Relaxed structures from a DFT study of an O vacancy near the interface of orthorhombic HfO2(100) on amorphous SiO2

They can include metastable forms and reference structures, such as a clean host or a free molecule. Learned potentials proposed many of the starting structures, and made any amorphous part.

A periodic cell (Hf50O173Si37, charge -2), relaxed in r2SCAN:
260
Lattice="11.2608 0 0 0.0512 11.2991 0 0 0 25.829" pbc="T T T"
O 9.637 7.973 -0.001
O 11.152 10.219 0.03
O 6.699 1.068 0.109
O 2.868 6.011 0.154
O 4.922 7.639 0.232
O 9.265 1.881 0.255
O 0.339 6.769 0.313
O 7.227 8.851 0.275
O 4.868 4.156 0.384
O 2.438 10.92 0.391
Hf 9.06 4.111 0.94
Hf 2.388 1.842 0.958
Hf 1.087 4.963 0.975
Hf 3.536 9.308 1.124
Hf 11.239 8.576 1.196
Hf 5.866 2.793 1.328
Hf 4.607 5.863 1.302
Hf 6.796 10.7 1.264
Hf 10.41 0.614 1.44
Hf 8.187 7.381 1.407
O 8.745 10.706 1.737
O 4.216 1.601 1.773
O 10.851 3.674 1.823
O 6.548 6.189 1.857
O 1.841 8.417 1.884
O 0.937 1.089 2.45
O 7.653 3.319 2.387
O 1.999 3.393 2.412
O 5.307 10.048 2.401
O 3.17 5.565 2.639
O 8.848 5.586 2.558
O 9.879 7.903 2.555
O 6.451 1.018 2.697
O 4.134 7.877 2.659
O 10.981 10.193 2.671
O 0.695 6.103 2.933
O 5.267 4.02 2.988
O 7.47 8.622 2.994
O 3.006 10.668 3.014
O 9.746 1.619 3.1
Hf 4.591 0.517 3.615
Hf 0.244 2.843 3.615
Hf 7.022 5.104 3.64
Hf 2.401 7.3 3.631
Hf 9.23 9.659 3.73
Hf 7.901 1.808 4.017
Hf 3.401 4.064 4.011
Hf 10.247 6.282 4.026
Hf 5.624 8.558 3.982
Hf 1.248 10.837 3.992
O 3.456 1.966 4.43
O 10.266 4.215 4.492
O 5.78 6.492 4.458
O 1.226 8.749 4.492
O 8.037 11.051 4.508
O 0.481 1.292 5.019
O 7.243 3.558 5.025
O 5.018 10.318 5.015
O 2.717 5.807 5.099
O 9.507 8.081 5.053
O 1.641 3.548 5.174
O 8.415 5.809 5.194
O 6.121 1.294 5.266
O 3.909 8.049 5.252
O 10.66 10.341 5.251
O 9.096 2.012 5.742
O 4.629 4.248 5.695
O 0.15 6.512 5.715
O 6.896 8.786 5.684
O 2.427 11.042 5.715
Hf 2.261 1.812 6.274
Hf 9.046 4.074 6.291
Hf 4.53 6.327 6.289
Hf 0.054 8.609 6.289
Hf 6.79 10.859 6.286
Hf 10.297 0.63 6.634
Hf 5.803 2.868 6.648
Hf 8.07 7.406 6.616
Hf 3.595 9.64 6.639
Hf 1.339 5.118 6.657
O 4.089 1.711 7.131
O 10.875 3.95 7.127
O 6.375 6.21 7.095
O 1.889 8.482 7.119
O 8.622 10.757 7.141
O 0.817 1.141 7.608
O 9.859 7.925 7.642
O 5.366 10.183 7.633
O 7.586 3.419 7.678
O 3.123 5.643 7.665
O 1.98 3.377 7.838
O 8.725 5.666 7.817
O 10.996 10.184 7.823
O 6.454 1.14 7.89
O 4.23 7.932 7.862
O 0.744 6.216 8.344
O 7.479 8.508 8.34
O 9.702 1.707 8.392
O 5.219 3.938 8.385
O 3.019 10.759 8.374
Hf 4.667 0.657 8.945
Hf 0.187 2.867 8.931
Hf 6.904 5.198 8.912
Hf 2.475 7.385 8.909
Hf 9.19 9.704 8.89
Hf 10.16 6.371 9.215
Hf 1.189 10.833 9.241
Hf 7.853 1.905 9.298
Hf 3.389 4.019 9.341
Hf 5.652 8.65 9.296
O 5.647 6.559 9.681
O 1.196 8.73 9.663
O 10.2 4.296 9.754
O 3.458 1.977 9.883
O 8.119 11.163 9.884
O 0.561 1.266 10.168
O 2.727 5.81 10.237
O 9.533 8.127 10.23
O 5.072 10.418 10.218
O 1.534 3.569 10.45
O 7.228 3.707 10.36
O 8.362 5.939 10.399
O 10.636 10.344 10.368
O 6.085 1.445 10.536
O 3.84 8.17 10.564
O 8.966 2.15 11.047
O 4.603 4.27 11.049
O 11.264 6.497 11.031
O 6.897 8.861 10.97
O 2.208 10.847 11.15
Hf 0.103 8.631 11.43
Hf 9.017 4.21 11.488
Hf 4.405 6.38 11.464
Hf 2.106 1.684 11.62
Hf 6.629 10.902 11.596
Hf 9.791 0.414 11.75
Hf 1.176 5.099 11.935
Hf 8.19 7.522 11.852
Hf 5.914 3.051 12.075
O 6.348 6.286 12.161
Hf 3.281 9.548 12.331
O 10.811 3.803 12.387
O 1.765 8.304 12.358
O 8.331 10.85 12.553
O 2.912 5.919 12.795
O 2.267 3.375 12.909
O 9.863 8.2 12.881
O 3.469 0.939 12.963
O 6.09 1.233 13.041
O 8.798 5.775 12.973
O 10.959 10.365 12.959
Si 11.082 2.221 13.066
O 5.175 10.319 13.078
O 7.518 3.758 13.186
O 4.61 7.673 13.219
O 4.743 3.456 13.643
Si 6.085 7.136 13.588
O 7.284 8.173 13.574
Si 4.811 0.495 13.753
O 0.737 5.782 13.818
Si 10.303 9.313 14.007
Si 7.85 5.096 14.126
Si 3.237 3.529 14.218
Si 2.223 6.107 14.317
O 2.728 9.848 14.255
O 0.171 2.583 14.64
O 6.508 5.919 14.627
O 0.284 8.75 14.865
O 2.948 4.878 15.08
O 9.153 9.622 15.112
O 2.465 7.404 15.236
Si 1.862 8.911 15.223
O 2.94 2.379 15.349
O 4.833 0.691 15.383
O 8.736 4.937 15.476
O 0.401 0.273 15.96
Si 11.2 1.823 16.007
Si 4.135 1.875 16.286
O 9.607 1.774 16.378
O 9.479 7.347 16.423
O 5.114 3.166 16.536
Si 9.17 8.937 16.585
Si 9.437 5.756 16.692
O 1.765 9.497 16.767
O 10.861 5.055 17.028
Si 0.529 10.474 17.15
O 0.695 2.673 17.178
O 7.551 3.05 17.342
O 7.732 9.128 17.372
O 10.374 9.677 17.405
Si 8.832 2.175 17.723
O 3.666 1.449 17.805
Si 6.09 3.548 17.755
Si 11.182 3.805 18.023
O 8.677 5.548 18.101
O 6.138 5.12 18.186
O 0.721 0.064 18.498
O 8.333 0.854 18.507
O 9.848 3.071 18.625
Si 7.064 8.896 18.847
O 5.605 2.686 19.042
Si 7.389 5.798 19.001
O 5.449 9.004 19.143
Si 4.243 1.846 19.281
O 0.792 4.295 19.278
O 7.35 7.376 19.276
O 1.319 6.872 19.658
O 7.744 9.974 19.847
Si 8.471 0.085 19.911
O 0.627 9.352 20
Si 0.333 10.922 19.982
O 4.62 0.497 20.07
Si 1.214 5.405 20.337
O 10.046 11.128 20.285
O 3.329 2.678 20.36
O 7.53 5.094 20.448
O 3.113 8.69 20.443
Si 1.574 8.203 20.547
Si 4.72 8.761 20.589
O 2.675 5.109 20.936
O 1.057 0.456 21.11
O 7.911 1.026 21.082
O 5.127 4.372 21.179
O 5.237 7.419 21.335
Si 3.617 3.908 21.413
O 0.207 5.487 21.616
Si 4.687 0.173 21.659
Si 6.617 4.648 21.699
O 5.126 9.915 21.659
O 1.038 7.923 22.056
O 7.252 3.3 22.294
O 3.291 0.394 22.383
O 5.737 1.113 22.45
Si 7.237 1.699 22.354
Si 1.723 0.663 22.551
Si 0.45 6.59 22.793
O 6.509 5.78 22.855
Si 5.468 7.024 22.893
O 3.431 3.662 23.012
O 1.437 2.15 23.126
O 4.077 6.693 23.623
O 10.351 6.733 23.646
O 8.073 1.366 23.711
O 6.16 8.233 23.742
O 1.229 10.894 23.65
O 1.618 6.203 23.822
Si 2.55 2.857 24.123
Si 2.812 6.957 24.645
O 3.335 1.738 24.957
O 2.641 8.484 25.137
Si 7.899 1.902 25.213
Si 10.142 6.425 25.247
Si 5.848 8.681 25.248
Si 1.137 11.066 25.241
O 1.886 3.582 25.471
O 10.636 4.78 25.5
O 7.417 3.407 25.566
O 5.173 10.105 25.623
O 0.581 1.237 25.749
O 8.591 5.883 25.788

A periodic cell (Hf50O173Si37, charge -1, net moment 1 μB), relaxed in r2SCAN:
260
Lattice="11.2608 0 0 0.0512 11.2991 0 0 0 25.829" pbc="T T T"
O 9.637 7.973 0.001
O 11.153 10.224 0.036
O 6.701 1.067 0.12
O 2.867 6.011 0.161
O 4.925 7.638 0.227
O 9.265 1.884 0.267
O 0.336 6.764 0.321
O 7.228 8.847 0.274
O 4.862 4.146 0.403
O 2.439 10.918 0.395
Hf 9.063 4.107 0.942
Hf 2.395 1.841 0.954
Hf 1.084 4.956 0.962
Hf 3.537 9.297 1.106
Hf 11.24 8.576 1.192
Hf 5.871 2.787 1.338
Hf 4.609 5.865 1.297
Hf 6.798 10.694 1.262
Hf 10.414 0.614 1.441
Hf 8.188 7.379 1.405
O 8.748 10.703 1.746
O 4.217 1.595 1.783
O 10.854 3.673 1.831
O 6.549 6.184 1.864
O 1.841 8.416 1.888
O 7.66 3.316 2.4
O 2.006 3.392 2.421
O 5.308 10.05 2.403
O 0.94 1.089 2.459
O 8.851 5.583 2.564
O 9.882 7.901 2.554
O 6.457 1.015 2.709
O 3.192 5.564 2.653
O 4.139 7.877 2.653
O 10.986 10.191 2.676
O 0.705 6.101 2.941
O 5.277 4 3.011
O 7.472 8.621 2.997
O 3.008 10.668 3.03
O 9.753 1.615 3.113
Hf 4.59 0.513 3.613
Hf 0.252 2.84 3.615
Hf 7.024 5.098 3.639
Hf 2.404 7.298 3.623
Hf 9.232 9.658 3.723
Hf 7.908 1.805 4.019
Hf 3.408 4.059 4.013
Hf 10.253 6.278 4.019
Hf 5.624 8.558 3.974
Hf 1.25 10.837 3.992
O 3.462 1.96 4.452
O 10.274 4.212 4.504
O 5.784 6.49 4.466
O 1.23 8.746 4.497
O 8.043 11.048 4.519
O 0.487 1.292 5.036
O 7.252 3.554 5.037
O 5.024 10.316 5.022
O 2.723 5.805 5.108
O 9.513 8.077 5.05
O 1.649 3.543 5.189
O 8.418 5.806 5.196
O 3.911 8.05 5.249
O 6.129 1.292 5.285
O 10.661 10.339 5.258
O 4.635 4.244 5.71
O 0.152 6.506 5.722
O 6.899 8.785 5.688
O 2.426 11.04 5.731
O 9.102 2.008 5.757
Hf 2.27 1.805 6.277
Hf 9.052 4.071 6.286
Hf 4.537 6.326 6.276
Hf 0.061 8.603 6.277
Hf 6.801 10.854 6.282
Hf 10.306 0.627 6.631
Hf 8.075 7.401 6.599
Hf 3.605 9.638 6.628
Hf 5.813 2.865 6.65
Hf 1.345 5.114 6.653
O 10.882 3.946 7.144
O 6.38 6.205 7.097
O 1.897 8.484 7.122
O 4.094 1.712 7.161
O 8.627 10.762 7.154
O 0.823 1.136 7.632
O 9.859 7.924 7.635
O 5.371 10.191 7.644
O 7.592 3.42 7.689
O 3.133 5.636 7.676
O 8.733 5.663 7.814
O 10.999 10.176 7.827
O 6.473 1.138 7.917
O 1.984 3.371 7.858
O 4.243 7.933 7.853
O 0.753 6.22 8.346
O 7.484 8.511 8.337
O 9.713 1.713 8.412
O 5.223 3.931 8.401
O 3.03 10.758 8.386
Hf 4.689 0.643 8.944
Hf 0.182 2.866 8.93
Hf 6.904 5.202 8.899
Hf 2.486 7.389 8.893
Hf 9.19 9.69 8.877
Hf 10.163 6.374 9.192
Hf 1.196 10.819 9.223
Hf 7.866 1.917 9.312
Hf 3.394 4.038 9.328
Hf 5.658 8.653 9.291
O 5.645 6.56 9.678
O 1.207 8.731 9.658
O 10.21 4.303 9.768
O 3.467 1.961 9.935
O 8.187 11.19 9.92
O 0.542 1.248 10.206
O 2.717 5.809 10.242
O 9.55 8.117 10.219
O 5.094 10.419 10.232
O 7.233 3.713 10.369
O 8.355 5.954 10.383
O 10.645 10.317 10.366
O 1.541 3.55 10.465
O 3.849 8.17 10.549
O 6.103 1.446 10.552
O 4.599 4.27 11.047
O 11.266 6.496 11.03
O 6.929 8.886 10.956
O 8.993 2.175 11.093
O 2.222 10.85 11.141
Hf 0.124 8.605 11.425
Hf 2.163 1.66 11.547
Hf 8.99 4.25 11.468
Hf 4.411 6.381 11.455
Hf 6.658 10.913 11.613
Hf 9.837 0.4 11.681
Hf 8.199 7.539 11.844
Hf 1.196 5.116 11.912
Hf 5.905 3.05 12.084
O 6.351 6.309 12.151
O 1.792 8.288 12.341
Hf 3.312 9.536 12.325
O 10.789 3.828 12.414
O 8.376 10.909 12.552
O 2.935 5.871 12.801
O 3.493 0.941 12.927
O 2.158 3.309 12.946
O 9.864 8.245 12.865
O 8.794 5.795 12.964
O 10.974 10.418 12.96
O 6.107 1.242 13.06
Si 11.111 2.328 13.085
O 5.196 10.325 13.078
O 7.506 3.779 13.185
O 4.605 7.692 13.194
O 4.676 3.431 13.616
Si 6.085 7.164 13.574
O 7.282 8.204 13.556
Si 4.82 0.499 13.754
O 0.737 5.795 13.784
Si 10.316 9.348 13.999
Si 7.843 5.121 14.121
Si 3.183 3.491 14.227
O 2.746 9.843 14.235
Si 2.22 6.09 14.313
O 6.501 5.948 14.615
O 0.076 2.568 14.667
O 0.303 8.758 14.828
O 2.892 4.84 15.087
O 9.171 9.644 15.111
O 2.477 7.394 15.212
Si 1.877 8.904 15.204
O 4.819 0.69 15.379
O 2.898 2.336 15.353
O 8.734 4.949 15.459
O 0.41 0.265 15.963
Si 11.165 1.794 16.05
Si 4.11 1.862 16.294
O 9.576 1.721 16.404
O 9.482 7.355 16.398
O 5.069 3.17 16.519
Si 9.178 8.944 16.583
Si 9.428 5.767 16.684
O 1.784 9.483 16.745
O 10.846 5.053 17.018
O 0.659 2.667 17.193
Si 0.554 10.456 17.151
O 7.519 3.059 17.29
O 7.743 9.135 17.371
O 10.395 9.667 17.398
Si 8.779 2.177 17.725
Si 6.061 3.559 17.728
O 3.658 1.432 17.811
Si 11.145 3.811 18.031
O 8.657 5.559 18.081
O 6.119 5.13 18.157
O 0.773 0.034 18.496
O 8.245 0.881 18.521
O 9.801 3.08 18.612
Si 7.063 8.901 18.845
O 5.59 2.7 19.02
Si 7.367 5.8 18.985
O 5.448 9.02 19.14
Si 4.242 1.846 19.283
O 0.754 4.299 19.283
O 7.332 7.376 19.266
O 1.305 6.876 19.66
O 7.757 9.964 19.849
Si 8.452 0.093 19.909
O 0.588 9.345 20.03
Si 0.334 10.922 19.976
O 4.645 0.51 20.079
O 10.046 11.18 20.214
Si 1.196 5.408 20.339
O 3.317 2.674 20.354
O 7.51 5.083 20.423
O 3.098 8.708 20.419
Si 1.565 8.206 20.55
Si 4.706 8.77 20.58
O 2.658 5.102 20.928
O 1.045 0.454 21.114
O 7.91 1.003 21.109
O 5.113 4.367 21.169
O 5.213 7.423 21.326
Si 3.604 3.904 21.405
O 0.196 5.489 21.621
Si 4.689 0.176 21.667
Si 6.605 4.643 21.684
O 5.112 9.914 21.66
O 1.06 7.914 22.068
O 7.242 3.297 22.283
O 3.285 0.403 22.378
Si 7.232 1.697 22.365
O 5.735 1.104 22.475
Si 1.717 0.662 22.55
O 6.501 5.781 22.835
Si 0.451 6.587 22.797
Si 5.46 7.024 22.88
O 3.423 3.661 23.006
O 1.429 2.145 23.133
O 4.073 6.691 23.623
O 8.076 1.378 23.721
O 10.351 6.737 23.65
O 6.157 8.229 23.734
O 1.232 10.89 23.654
O 1.611 6.189 23.834
Si 2.547 2.854 24.118
Si 2.81 6.95 24.643
O 3.336 1.739 24.959
O 2.637 8.477 25.142
Si 7.899 1.904 25.221
Si 10.14 6.424 25.246
Si 5.852 8.679 25.239
Si 1.139 11.066 25.242
O 1.886 3.58 25.471
O 10.634 4.776 25.501
O 7.414 3.407 25.582
O 5.177 10.102 25.622
O 0.584 1.237 25.758
O 8.591 5.881 25.793

A periodic cell (Hf50O173Si37, charge +1, net moment 1 μB), relaxed in r2SCAN:
260
Lattice="11.2608 0 0 0.0512 11.2991 0 0 0 25.829" pbc="T T T"
O 11.154 10.227 0.033
O 6.71 1.067 0.125
O 2.864 6.011 0.148
O 4.932 7.646 0.208
O 9.272 1.892 0.297
O 0.335 6.752 0.312
O 7.235 8.84 0.264
O 4.855 4.128 0.421
O 2.443 10.911 0.39
Hf 2.409 1.833 0.94
Hf 9.076 4.098 0.939
Hf 1.088 4.946 0.937
Hf 3.54 9.277 1.056
Hf 11.245 8.568 1.167
Hf 6.804 10.684 1.242
Hf 5.885 2.776 1.339
Hf 4.613 5.871 1.26
Hf 10.427 0.603 1.433
Hf 8.193 7.37 1.384
O 8.757 10.694 1.746
O 4.226 1.584 1.787
O 10.866 3.677 1.847
O 6.551 6.169 1.862
O 1.847 8.409 1.878
O 7.677 3.305 2.411
O 2.022 3.382 2.434
O 5.314 10.048 2.388
O 0.947 1.082 2.471
O 9.889 7.89 2.535
O 3.226 5.556 2.646
O 8.858 5.572 2.57
O 4.151 7.87 2.629
O 6.474 1.003 2.712
O 10.999 10.178 2.673
O 0.722 6.096 2.942
O 5.299 3.959 3.04
O 7.48 8.613 2.988
O 3.013 10.663 3.043
O 9.773 1.603 3.128
Hf 4.596 0.503 3.589
Hf 0.269 2.828 3.605
Hf 7.03 5.08 3.622
Hf 2.412 7.289 3.588
Hf 9.237 9.647 3.693
Hf 5.627 8.552 3.935
Hf 7.926 1.792 4.002
Hf 3.422 4.045 3.994
Hf 10.263 6.269 3.995
Hf 1.257 10.828 3.978
O 3.474 1.943 4.474
O 10.301 4.202 4.527
O 5.802 6.482 4.467
O 1.242 8.735 4.492
O 8.059 11.037 4.517
O 7.28 3.539 5.047
O 9.528 8.062 5.029
O 5.039 10.303 5.005
O 0.5 1.284 5.069
O 2.734 5.792 5.093
O 1.663 3.53 5.205
O 8.427 5.792 5.199
O 3.922 8.04 5.229
O 6.14 1.279 5.288
O 10.667 10.331 5.261
O 4.659 4.231 5.715
O 0.156 6.492 5.721
O 6.914 8.776 5.672
O 2.432 11.036 5.741
O 9.121 1.993 5.779
Hf 4.557 6.311 6.233
Hf 0.075 8.585 6.245
Hf 6.82 10.834 6.246
Hf 2.293 1.789 6.262
Hf 9.077 4.056 6.266
Hf 10.331 0.61 6.617
Hf 5.853 2.854 6.617
Hf 1.355 5.108 6.629
Hf 8.074 7.389 6.556
Hf 3.618 9.623 6.586
O 6.389 6.199 7.11
O 1.915 8.475 7.096
O 8.641 10.771 7.148
O 4.112 1.731 7.189
O 10.889 3.944 7.204
O 3.153 5.608 7.641
O 9.846 7.928 7.606
O 5.374 10.184 7.616
O 0.844 1.124 7.701
O 7.621 3.41 7.698
O 8.748 5.644 7.822
O 4.261 7.922 7.84
O 11.016 10.165 7.833
O 6.512 1.12 7.914
O 1.996 3.354 7.866
O 0.763 6.272 8.327
O 7.471 8.514 8.323
O 5.28 3.91 8.405
O 3.029 10.739 8.377
O 9.744 1.718 8.464
Hf 2.5 7.397 8.83
Hf 9.185 9.685 8.835
Hf 4.727 0.575 8.883
Hf 0.202 2.831 8.923
Hf 6.92 5.209 8.891
Hf 10.144 6.403 9.14
Hf 3.462 4.001 9.231
Hf 1.203 10.815 9.222
Hf 7.869 1.927 9.293
Hf 5.666 8.605 9.281
O 1.242 8.749 9.645
O 5.619 6.523 9.702
O 10.409 4.348 9.907
O 8.249 11.208 9.945
O 3.538 1.864 9.967
O 2.748 5.761 10.132
O 9.491 8.128 10.166
O 5.098 10.378 10.204
O 0.501 1.229 10.398
O 7.268 3.708 10.369
O 8.375 5.944 10.385
O 10.644 10.298 10.369
O 6.143 1.428 10.548
O 1.682 3.387 10.461
O 3.826 8.108 10.596
O 4.579 4.219 11.039
O 11.15 6.608 11.044
O 6.913 8.872 10.957
O 2.305 10.846 11.13
O 9.038 2.215 11.152
Hf 1.087 5.077 11.383
Hf 0.091 8.577 11.356
Hf 2.288 1.571 11.483
Hf 9.01 4.278 11.498
Hf 4.35 6.295 11.469
Hf 9.743 0.391 11.567
Hf 6.606 10.894 11.619
Hf 8.188 7.575 11.851
Hf 5.964 3.022 12.035
O 6.312 6.272 12.143
Hf 3.313 9.441 12.32
O 1.692 8.353 12.375
O 10.835 3.909 12.468
O 8.308 10.938 12.538
O 2.548 5.888 12.698
O 9.793 8.599 12.766
O 3.468 1.006 12.999
O 8.819 5.854 12.984
O 6.075 1.234 13.057
O 5.142 10.324 13.07
O 10.821 10.943 13.141
O 1.957 3.212 13.245
O 7.547 3.801 13.172
O 4.517 7.542 13.242
O 4.653 3.388 13.509
O 7.207 8.189 13.541
Si 6.049 7.103 13.576
Si 4.8 0.492 13.782
Si 0.447 3.753 13.809
Si 10.218 9.666 13.974
Si 7.872 5.134 14.136
O 2.781 9.792 14.227
Si 3.291 3.464 14.308
Si 2.174 5.985 14.316
O 0.697 5.227 14.434
O 11.097 2.555 14.644
O 6.511 5.915 14.624
O 0.222 8.961 14.683
O 3.183 4.925 14.993
O 2.199 7.353 15.112
Si 1.777 8.927 15.134
O 9.078 9.752 15.123
O 4.805 0.681 15.401
O 8.799 4.967 15.444
O 2.926 2.384 15.456
O 0.398 0.306 15.956
Si 11.07 1.794 16.072
O 9.467 7.406 16.341
Si 4.144 1.838 16.371
O 9.509 1.673 16.465
O 5.093 3.158 16.53
Si 9.133 8.993 16.57
Si 9.418 5.83 16.699
O 1.717 9.462 16.682
O 0.599 2.726 17.137
O 10.825 5.121 17.081
Si 0.532 10.473 17.134
O 7.522 3.132 17.304
O 7.714 9.137 17.385
O 10.365 9.707 17.37
Si 8.732 2.203 17.777
Si 6.057 3.6 17.754
O 3.694 1.404 17.868
Si 11.119 3.845 18.052
O 8.6 5.628 18.056
O 6.077 5.173 18.164
O 0.805 0.025 18.477
O 8.144 0.94 18.575
O 9.784 3.104 18.63
Si 7.041 8.921 18.87
O 5.596 2.735 19.038
Si 7.33 5.834 19
O 5.427 9.052 19.154
Si 4.277 1.851 19.339
O 0.776 4.285 19.281
O 7.301 7.4 19.313
O 1.299 6.874 19.651
Si 8.437 0.109 19.925
O 7.759 9.975 19.862
O 0.55 9.341 20.016
Si 0.335 10.924 19.956
O 4.725 0.535 20.133
O 10.051 11.233 20.133
Si 1.202 5.408 20.335
O 3.32 2.67 20.378
O 7.503 5.068 20.408
O 3.07 8.728 20.413
Si 1.541 8.211 20.539
Si 4.678 8.779 20.588
O 2.662 5.109 20.929
O 1.048 0.438 21.105
O 7.935 0.98 21.165
O 5.113 4.368 21.181
O 5.181 7.418 21.314
Si 3.604 3.913 21.417
O 0.192 5.48 21.608
Si 4.711 0.172 21.715
Si 6.61 4.635 21.683
O 5.085 9.9 21.692
O 1.042 7.913 22.059
O 7.237 3.289 22.292
O 3.292 0.428 22.383
Si 7.245 1.69 22.4
Si 1.719 0.66 22.539
O 5.762 1.071 22.55
O 6.512 5.786 22.822
Si 0.441 6.581 22.78
Si 5.46 7.02 22.86
O 3.419 3.671 23.018
O 1.424 2.14 23.134
O 4.081 6.683 23.623
O 10.343 6.717 23.641
O 1.238 10.887 23.647
O 8.116 1.391 23.744
O 6.166 8.224 23.713
O 1.603 6.185 23.821
Si 2.546 2.847 24.109
Si 2.806 6.94 24.618
O 3.338 1.736 24.958
O 2.634 8.468 25.129
Si 7.913 1.907 25.235
Si 10.141 6.412 25.232
Si 5.865 8.68 25.211
Si 1.143 11.065 25.23
O 1.889 3.569 25.473
O 10.638 4.761 25.499
O 7.417 3.406 25.602
O 5.191 10.102 25.603
O 0.591 1.233 25.765
O 8.597 5.87 25.794
O 9.64 7.964 25.815
